Calculated properties

Task: estimate the r2SCAN + SOC result for AgC3O5N5 in P21/c.
Answer: r2SCAN E_g w/ SOC 1.46 eV

Q: What does HSE06 hybrid DFT give for NaRaH3 in Pm-3m, #221?
A: The calculated smallest valence-to-conduction band separation at the same k-point is 3.95 eV, the calculated band gap with SOC is 3.20 eV and the calculated direct gap E_g,dir with spin-orbit coupling included is 3.76 eV.

Q: What does r2SCAN meta-GGA give for Mn2FePd5 in I4/mmm, #139?
A: The electric field gradient (EFG) V_zz at manganese nuclei is 1.45 ×10²¹ V/m², the EFG asymmetry parameter η at the Mn site is 0.03, the Mn NQCC (absolute value) is 11.6 MHz, the highest ν_NQR(Mn) is 3.47 MHz, the electric field gradient (EFG) V_zz at iron nuclei is -4.01 ×10²¹ V/m² and the EFG asymmetry parameter η at the Fe site is 0.00.

Task: estimate the r2SCAN+U shifted to the HSE06 gap result for BiNiO(AsO4) in P-1.
Answer: direct absorption edge (α = 1 μm⁻¹) 4.53 eV, calculated absorption onset energy minus bandgap 0.13 eV, direct absorption edge (α = 10 μm⁻¹) 4.92 eV, 589 nm absorption coefficient due to k-conserving transitions 0.00 per μm and ideal solar conversion efficiency of a 0.5 micron thick PV cell without phonon-assisted absorption 0.0 %

Q: What does r2SCAN + SOC give for CuHgSeBr in Pmma, #51?
A: The valence-band spin splitting is 0.00 meV, the spin-splitting parameter α of the valence band is 0.00 eV Å, the conduction band spin-splitting energy is 0.00 meV and the SOC-induced spin-splitting parameter α (conduction band) is 0.00 eV Å.

Task: estimate the r2SCAN meta-GGA result for Pt3Ge4 in R-3m, #166.
Answer: minimum Pt–Ge interatomic distance 2.49 angstrom

Task: estimate the r2SCAN meta-GGA result for Sc2Ru3Ga in R-3m, #166.
Answer: interband imaginary permittivity ε″ at 3 eV 17 and interband imaginary permittivity ε″ at 5 eV 7.3

Q: What does r2SCAN meta-GGA give for V2B in I4/mcm, #140?
A: The mean Bader basin volume V_Bader of V is 10.3 Å3 and the mean Bader basin volume V_Bader of B is 10.6 Å3.